{"compound": "the gas-phase reaction TeH(OMe) → Te + MeOH", "method": "transition-state theory on CCSD(T)//PBE0-D3(BJ)", "remark": "not checked against measurements; the products need a change of spin", "log10(k∞/s⁻¹) at 200 °C": -4.5, "log10(k∞/s⁻¹) at 300 °C": -1.4, "log10(k∞/s⁻¹) at 400 °C": 0.7}
{"compound": "the aqueous oxidation of the Si-Si bond of Si(OH)3-SiH3 (a cluster model of silicon) by HO2⁻", "system": "4 further explicit waters, etchant at 1 mol/L, multistep oxidation", "method": "ωB97M-V/SMD//B3LYP-D4", "remark": "this method missed its lab check", "gas-phase electronic component of the free-energy barrier at 25 °C [kJ mol⁻¹]": 34.5, "implicit solvation term in ΔG‡ (25 °C) [kJ mol⁻¹]": 6.6, "ΔZPE‡ at 25 °C [kJ mol⁻¹]": -2.4, "ΔH_therm contribution to ΔG‡(25 °C) [kJ mol⁻¹]": -0.9, "entropic component of the activation free energy (−TΔS, 25 °C) [kJ mol⁻¹]": 4.2}
{"compound": "Mo(110) surface with a 1/2 ML (2×1) oxygen overlayer in threefold sites", "system": "surface Mo atom (bonded to O and 10 Mo, and to N of the adsorbate; 1.0 Å below the adsorbate-free surface's top heavy atom) beside intact adsorbed SiMe2(NMe2)2, coverage 0.89 per nm²", "method": "PBEsol ΔSCF on r²SCAN+rVV10 geometries", "remark": "its lab check passed, but had no case like this", "Mo 3d5/2 binding energy (referenced to the Fermi level, calibrated to one measured line) [eV]": 228.06, "Mo 3d5/2 BE shift from the substrate signal [eV]": 0.16}
{"compound": "Ti(OiPr)4 adsorbed on hydroxylated monoclinic ZrO2(-111), with 4.5 bridging OH per nm²", "system": "coverage 0.56 per nm², intact", "method": "RPBE-D3//r²SCAN+rVV10", "remark": "not checked against measurements; a bond of the surface opens", "E_slab+ads − E_slab − E_ads,free [eV]": -2.49}